Within r²SCAN+rVV10, Ge(111) bearing one H per top Ge atom, following adsorption of 0.8 HF per nm² (1.25 nm² cell) (remark: a rebuilt layer, which a real surface needn't reach; from a provisional projection) is found to have an ICOHP(F-Ge), mean for added F bonded to 1 Ge of -6.48 eV and an average F–Ge ICOBI of added F atoms coordinated to 1 Ge of 0.63.
A complex of substitutional Ti on the Hf site and substitutional Sc on the Hf site in ferroelectric orthorhombic hafnium oxide (charge 0, spin 1/2, about C1 symmetry, nucleus: Ti with 7 O at 1.98 to 2.28 Å, part of the defect, 2.03 Å from the atom with the most spin) was studied in r²SCAN on HSE06 geometries (remark: transition-metal guests' couplings missed their lab check; a lower, rearranged state exists; much of the isotropic part may be the PAW potential's error; the electron may be partly the host's own; the orbital term is left out, and may be large; in a test radical the isotropic part was over 25% off the all-electron value), where its isotropic part of the ⁴⁷Ti hyperfine tensor equals 5.98 MHz.
Ca on Al's site next to Ca on Al's site in α-Al2O3 (R-3c) (in its lowest form at each charge) was studied in DD-r²SCAN (remark: the pair may not be bound; not checked against measurements), where its (-/2-) charge transition level above the VBM equals 2.85 eV, its shift per unit pressure of the (-1/-2) defect level measured from the valence band edge, E_T − E_V equals 10 meV/GPa and its rate of change with pressure of E_C − E_T for the (-1/-2) level equals 41 meV/GPa.
An O atom (bonded to 1 In and 2 Zn at 1.94 to 2.07 Å) in amorphous In-Ga-Zn-O (In:Ga:Zn = 2:1:2) (defect-free, quenched sample 5) was studied in LAK on r²SCAN geometries (remark: such values missed their lab check; a learned potential made the glass), where its ¹⁷O quadrupole coupling constant (C_Q) equals -2.17 MHz.
near-surface B out-diffusion in W(110) (1.8 B atoms/nm², from its most stable site up to 2.15 Å deep to that on the surface) was studied in rev-vdW-DF2 + harmonic transition-state theory (remark: not checked against measurements; a lower route may have been missed), where its rate constant at 200 °C expressed as log₁₀(k/s⁻¹) equals -1.2, its rate constant at 300 °C expressed as log₁₀(k/s⁻¹) equals 1.4 and its rate constant at 400 °C expressed as log₁₀(k/s⁻¹) equals 3.2.
Within LAK on r²SCAN+rVV10 geometries, 2H-WSe2 (P63/mmc) with Br on 2.08% of the Se sites (6.7×10²⁰ cm⁻³) (bulk layered crystal, periodic array of neutral dopants, at the undoped r2SCAN+rVV10 lattice, no spin-orbit coupling) (remark: not checked against measurements) is found to have an energy shift of the top of the valence band on doping, with the cores of the host atoms lined up of -0.029 eV, a Bloch character retained by the valence band edge of 99 %, an atom-projected weight of Br at the valence band edge E_V of 0.2 %, an exchange splitting of the valence band maximum (minority minus majority spin) of 0.008 eV, a dopant-induced CB edge shift (host-core reference) of -0.073 eV and a conduction-band-edge spectral weight after doping of 94 %.
a free-standing (101) film of 8 cation layers cut from polar orthorhombic (Pca21) Hf0.5Zr0.5O2 (polar axis c, Hf and Zr in alternate planes, at +3% biaxial strain, with 1 × (OH⁻ added on the positive face and H⁺ added on the negative face) per 39 Å² cell) was studied in HSE06 on r²SCAN+rVV10 geometries (remark: not checked against measurements; the bare film is only metastable; sensitive to the arrangement of H), where its ionisation potential shift relative to the clean slab (measured from the bulk valence band maximum, averaged over the two faces) equals 0.28 eV.
Within PW6B95-D3(BJ)//ωB97X-D3(BJ), the formation of PtH(CH3)2Br(CO)2 from Pt(CH3)2(CO)2 and HBr by gas-phase oxidative addition (remark: the same calculation in ωB97M-V missed its lab check on activation energies) is found to have an activation enthalpy at 298 K relative to the separated reactants on the singlet surface of 105.1 kJ/mol.
SiC (polytype 4H, P63mc) with 7.6×10²⁰ cm⁻³ of O impurities at 1.56% occupancy of the C sublattice (periodic array of neutral dopants, site beside 4 Si (quasi-cubic), at the undoped r2SCAN lattice, site symmetry m, no spin-orbit coupling) was studied in HSE06 on r²SCAN geometries (remark: not checked against measurements), where its computed undoped host band gap equals 3.136 eV.
cyclo[CH(CH2CH3)CH2CH2CH2CH2]_ads → cyclo[C(CH2CH3)CH2CH2CH2CH2]_ads + H_ads at the Co/Si-terminated CoSi2(110) surface was studied in r²SCAN+rVV10//rev-vdW-DF2 (remark: not checked against measurements), where its energy change of the surface reaction, each species adsorbed on its own equals 0.32 eV.
Within DD-r²SCAN, a complex of an interstitial N atom and substitutional Bi in Si (silicon) (in its lowest form at each charge) is found to have an algebraically smallest eigenvalue of P_ij, the elastic dipole tensor, in the 0 charge state (positive if the crystal expands) of 9.7 eV, a middle principal value of the elastic dipole tensor P_ij at q = 0 (positive = expands the crystal) of 10.5 eV and a largest principal value of the elastic dipole tensor in charge state 0 (positive for lattice expansion) of 22.4 eV.
Within HISS, a complex of an In vacancy and substitutional Mg on the In site in bixbyite indium oxide (on the In site with 6 O neighbours at a mean 2.18 Å and the In site with 6 O neighbours at a mean 2.19 Å, net spin 0 μB at charge -2 and 1 μB at charge -3, in a metastable form at charge -2) (remark: one charge is never the lowest (negative U); a lower electronic state was found; the pair isn't bound at some charges; from an extrapolated curve; such values missed their lab check) is found to have a lattice relaxation energy in charge state -3, starting from the relaxed structure of charge state -2 of 4.78 eV.
A metal with a share of the trapped electrons at an O vacancy (charge 0) in Ga-Zn-O in the amorphous phase (Ga:Zn at. ratio 2:1) was studied in LAK ΔSCF on r²SCAN geometries (remark: not checked against measurements; a learned potential made the glass; some sites include a lasting rearrangement of the glass), where its avg. ΔBE(Ga 2p) (52 Ga sites, vs. mean Ga BE of the defect-free film) equals -0.42 eV, its minimum Ga 2p core-level shift (CLS) across 52 Ga sites, referenced to the mean Ga binding energy in the defect-free film equals -1.38 eV, its ΔBE(Ga 2p) relative to the Ga mean in the defect-free film (max of 52 Ga sites) equals 0.14 eV, its 1σ scatter in ΔE_B(Ga 2p) over 52 sites where the atom is Ga equals 0.30 eV, its Ga 2p core-level shift (CLS) averaged over the 46 sites with 3 O as bonded neighbours and referenced to the mean Ga binding energy in the defect-free film equals -0.40 eV and its Ga 2p core-level shift (CLS) averaged over the 6 sites with 4 O as bonded neighbours and referenced to the mean Ga binding energy in the defect-free film equals -0.59 eV.
Within r2SCAN, silver at the coincidence-lattice interface of ruthenium (0001) with the titanium-terminated (111) face of TiN (one solute atom per 1.01 nm², matched at 16:13 surface cells, rotated by 13.9°, TiN strained by 0.3% and 0.3%) (remark: not checked against measurements; an idealized interface, with no sites tried inside the TiN; the conductor would break within itself first) is found to have a surface segregation energy, substitutional solute in bulk Ru to the Ru fracture surface, negative if bound of -1.93 eV.
A complex of an interstitial F atom and substitutional P on the N site in GaN (gallium nitride) (net spin 0 μB at charge +3 and 1 μB at charge +2, in a metastable form at charge +2) was studied in r2SCAN (remark: it has rearranged away from the named sites; one charge is never the lowest (negative U); this method missed its lab check), where its (3+/2+) charge transition level above the VBM equals 1.75 eV and its (3+/2+) charge transition level below the CBM equals 0.61 eV.
the O-O-bond-conserving cleavage of the Si-N bond of Si(NHSiH3)2(OH)-NHSiH3 by anionic HO2⁻ in water (cluster model of silicon nitride) (3 further explicit waters, etchant at 1 mol/L, associative path) was studied in r²SCAN-D4/SMD//B3LYP-D4 (remark: this method missed its lab check), where its product-complex free energy at 25 °C, referenced to the free reactants equals -21.6 kJ/mol.
the reaction Ni(tmeda)Cl2* → Ni(tmeda)Cl* + Cl* on Ni/Si-terminated NiSi(111) precovered with 2.6 Si per nm² (1.54 nm² cell, tmeda: tetramethylethylenediamine) was studied in harmonic transition-state theory on rev-vdW-DF2 (remark: this method missed its lab check on clean surfaces' barriers; an adsorbed state may be short-lived; the surface itself rearranges; may be too fast, as any rise to the separated fragments isn't counted; further bonds break past the saddle), where its 200 °C forward rate constant, log10(k/s⁻¹) equals 10.2, its 300 °C forward rate constant, log10(k/s⁻¹) equals 10.6 and its 400 °C forward rate constant, log10(k/s⁻¹) equals 10.9.
The band of the rock of CH3 bonded to C (mixed with the C-C stretch of CH3 bonded to C; wag of CH2 bonded to C and three Mo; the 3rd highest in wavenumber of 5 such; one mode per cell) at the reacting site after the step ZnEt2 → ZnEt* + Et* on bare Mo(110) (1.1 nm² cell) was studied in PBEsol (remark: such values missed their lab check in r2SCAN+rVV10; the product may have lower forms), where its harmonic normal-mode frequency equals 1022 cm⁻¹.
Within r²SCAN+rVV10, HBr-covered 4H-SiC(11-20) (3.7 HBr per nm², starting from the bare surface) (1.07 nm² cell) (remark: this method missed its lab check on level shifts) is found to have an E_VBM − E_vac for the upper half of the slab of -6.22 eV and a LUMO energy of the top half of the slab with respect to the vacuum level of -4.28 eV.
Y on Ti's site in Ti5Si3 (P63/mcm) (the lowest of the inequivalent sites, rich limits set by the pure elements or spontaneous vacancies, ignoring other compounds) was studied in RPBE on r²SCAN geometries (remark: not checked against measurements), where its solution energy of Y under Ti-rich conditions, relative to bulk Y equals 0.80 eV and its solution energy of Y under Si-rich conditions, relative to bulk Y equals -0.41 eV.
Within PBEsol + harmonic transition-state theory on rescaled r²SCAN geometries and vibrations, N diffusing interstitially in NbAl3 (niobium trialuminide) (I4/mmm) (in the fastest direction, within the (001) plane, under 1 bar each of NH3 and H2, as if the solution stayed dilute and no compound formed) (remark: not checked against measurements) is found to have a base-10 logarithm of the permeability in atoms per meter per second at 100 °C of -12.9, a base-10 logarithm of the permeability in atoms per meter per second at 400 °C of 3.6 and a base-10 logarithm of the permeability in atoms per meter per second at 800 °C of 11.4.
A complex of an O vacancy and substitutional Al on the Si site in hafnon (hafnium silicate) (charge 0, spin 1/2, about Cs symmetry, nucleus: O with 1 Al at 1.72 Å and 2 Hf at 2.04 to 2.20 Å, 1.72 Å from the atom with the most spin, mean of 2 alike) was studied in HSE06, where its N_p↑ − N_p↓ in the atom's PAW sphere equals 0.017 electrons.
Within r2SCAN, an excess fluorine atom in a-WSi2 (in one cell, at the most stable site, with nearby atoms Si 1.68, Si 2.22, Si 2.74 Å away) (remark: a learned potential made the glass) is found to have a lowest of the three local vibrational mode (LVM) frequencies of F in the frozen host of 189 cm⁻¹, a vibrational wavenumber of F in the frozen host (intermediate of three modes) of 232 cm⁻¹ and an ω_max of the three F vibrational modes in the frozen-host approximation of 515 cm⁻¹.
Within ωB97M-V/C-PCM//B3LYP-D4, Hf-N scission by H3PO4 at an oxidized Hf nitride surface (aqueous, cluster model HfF3-NH2) (3 further explicit waters, etchant at 1 mol/L, a path on which the metal first binds the new group) (remark: this method missed its lab check; includes the metal's uptake of water; the metal may hold too few waters) is found to have a Gibbs energy change ΔG for forming the prereaction complex from the separated reactants at 25 °C of -189.1 kJ/mol, a Gibbs energy of activation Δ‡G for TS1 measured from the isolated reactants (formation of the Hf-O bond, 25 °C) of -164.1 kJ/mol, a Gibbs energy with respect to the infinitely separated reactants of the intermediate with the bond intact and a new group other than water coordinated to the metal at 25 °C of -225.3 kJ/mol, a ΔG‡(TS2) with respect to the separated reactants for Hf–N bond scission at 25 °C of -176.8 kJ/mol and a product-complex free energy at 25 °C, referenced to the free reactants of -237.5 kJ/mol.